Formula, Method, Remark, ΦBn [eV], ΦBp [eV]
R32 Ni3S2(10-11) on I4/mmm Ca4P2O(001), r²SCAN+rVV10 with HSE06 band edges, this method failed a lab check: a barrier's change between two metals on one substrate, 1.31, 0.724